Calculations on the gas-phase dissociation Ru(PhEt)(chd) → Ru(chd) + PhEt (PhEt: ethylbenzene, chd: 1,3-cyclohexadiene) with r²SCAN-D4//ωB97X-D3(BJ) (remark: not checked against measurements) yield a BDE(0 K) of 3.23 eV.

Calculations on the gas-phase dissociation ZrCl3(NMe2) → ZrCl3 + NMe2 with ωB97M-V//ωB97X-D3(BJ) (remark: not checked against measurements) yield a BDE(0 K) of 3.82 eV.

With B2GP-PLYP-D3(BJ)//ωB97X-D3(BJ), we obtain for the gas-phase dissociation i-C3F7CN → i-C3F7 + CN (parent molecule: heptafluoroisobutyronitrile) (remark: not checked against measurements) a BDE(0 K) of 4.79 eV.

With CCSD(T)//ωB97X-D3(BJ), we obtain for the gas-phase dissociation SeO2Cl → SeO2 + Cl (remark: not checked against measurements) a BDE(0 K) of 0.45 eV.

With PBE0-D3(BJ)//ωB97X-D3(BJ), we obtain for the reaction Al(CF3)Cl(g) → AlCl(g) + CF3(g) (remark: not checked against measurements) a BDE(0 K) of 1.29 eV.

Calculations on the reaction IF(g) → I(g) + F(g) with B2GP-PLYP-D3(BJ)//ωB97X-D3(BJ) (remark: not checked against measurements) yield a BDE(0 K) of 2.59 eV.

Calculations on the gas-phase dissociation ScCp → Sc + Cp with ωB97M-V//ωB97X-D3(BJ) (remark: not checked against measurements) yield a BDE(0 K) of 3.42 eV.

With B2GP-PLYP-D3(BJ)//ωB97X-D3(BJ), we obtain for the gas-phase dissociation Ta(SiMe3)F4 → TaF4 + SiMe3 (remark: not checked against measurements) a BDE(0 K) of 2.64 eV.

With ωB97M-V//ωB97X-D3(BJ), we obtain for the gas-phase dissociation InBrI → InBr + I (remark: not checked against measurements) a BDE(0 K) of 0.83 eV.

Calculations on the reaction SrF(g) → Sr(g) + F(g) with B2GP-PLYP-D3(BJ)//ωB97X-D3(BJ) (remark: not checked against measurements) yield a BDE(0 K) of 5.48 eV.

Calculations on the gas-phase bond fission of ICl2 yielding ICl + Cl with r²SCAN-D4//ωB97X-D3(BJ) (remark: not checked against measurements) yield a BDE(0 K) of 1.28 eV.

Calculations on the gas-phase dissociation Mg(NEt2)(OH) → Mg(NEt2) + OH with r²SCAN-D4//ωB97X-D3(BJ) (remark: not checked against measurements) yield a BDE(0 K) of 4.53 eV.